Computed values

| Formula | Space group | Case | Theory | Remark | Result |
|---|---|---|---|---|---|
| Ru2Ge3 | P-4c2 | +1.5% biaxial strain in the (001) plane | PET-OMat-S (machine-learned potential) | - | strain energy 7.211 meV/atom; direction-averaged in-plane stress σip (positive for tension) 4.827 GPa |
| GaAl4N2P3 | I-4m2 | -2.4% biaxial strain in the (001) plane | GGA-PBEsol | - | strain energy 8.979 meV/atom; direction-averaged in-plane stress σip (positive for tension) -3.874 GPa |
| MgZnO2 | P-6m2 | +3% biaxial strain in the (10-10) plane, other dimensions held | rigid-ion Morse (force field) | - | strain energy 17.82 meV/atom; direction-averaged in-plane stress σip (positive for tension) 8.014 GPa |
| Mg2Sn2P3As | C2, #5 | biaxial ε∥ = +1.5%, (001) plane | r2SCAN meta-GGA | - | strain energy 3.499 meV/atom; direction-averaged in-plane stress σip (positive for tension) 1.445 GPa |
| K4SeSO6 | P3m1, #156 | -3% (0001) biaxial strain, out-of-plane dimension fixed | DFT-LDA | - | strain energy 11.22 meV/atom; direction-averaged in-plane stress σip (positive for tension) -3.856 GPa |
| RbKAlF5 | Pmmm, #47 | shear strain of +3% between the [010] and [100] directions | GGA-PBEsol | - | strain energy 0.532 meV/atom; shear stress τ 0.336 GPa |
| Ba2GaNbO6 | Fm-3m, #225 | biaxial ε∥ = -1.5%, (111) plane | r2SCAN+D3(BJ)-ATM | - | strain energy 7.055 meV/atom; direction-averaged in-plane stress σip (positive for tension) -5.915 GPa |
| tellurium disulfide (TeS2) | C2, #5 | +3.6% (100) biaxial strain, out-of-plane dimension fixed | rev-vdW-DF2 | doubtful: it relaxed to a cell whose proportions differ from the given one's by over 8% | strain energy 14.63 meV/atom; direction-averaged in-plane stress σip (positive for tension) 2.365 GPa |
| InGaP2 | P3m1, #156 | uniaxial strain ∥ [1-100]: -1.5% | DFT-LDA | - | strain energy 1.759 meV/atom; axial stress under uniaxial loading (tensile positive) -1.661 GPa |
| CdGa4P4Se | R3m, #160 | uniaxial strain ∥ [0001]: -0.5% | GGA-PBEsol | - | strain energy 0.242 meV/atom; axial stress under uniaxial loading (tensile positive) -0.722 GPa |
| Ba3Zr2PbO9 | P-3m1, #164 | biaxial ε∥ = -2.25%, (0001) plane | r2SCAN meta-GGA | - | strain energy 14.07 meV/atom; direction-averaged in-plane stress σip (positive for tension) -6.771 GPa |
| BNbO4 | F-43m, #216 | +2% (001) biaxial strain, out-of-plane dimension fixed | r2SCAN+D3(BJ) | - | strain energy 12.81 meV/atom; direction-averaged in-plane stress σip (positive for tension) 5.427 GPa |
| 21R-silicon carbide | R3m, #160 | uniaxial strain ∥ [1-100]: +2.4% | r2SCAN meta-GGA | - | strain energy 8.968 meV/atom; axial stress under uniaxial loading (tensile positive) 11.50 GPa |
| RbCrF6 | R-3, #148 | biaxial ε∥ = -3.6%, (0001) plane | MACE-MPA-0 (machine-learned potential) | doubtful | strain energy 7.713 meV/atom; direction-averaged in-plane stress σip (positive for tension) -1.697 GPa |
| Ga2Se2Te | I4_1md, #109 | biaxial ε∥ = -1.5%, (110) plane | r2SCAN meta-GGA | - | strain energy 1.929 meV/atom; direction-averaged in-plane stress σip (positive for tension) -0.720 GPa |
| Nb6C2ON3 | Cm, #8 | biaxial ε∥ = +1.2%, (001) plane | SevenNet-l3i5 (machine-learned potential) | - | strain energy 4.107 meV/atom; direction-averaged in-plane stress σip (positive for tension) 4.570 GPa |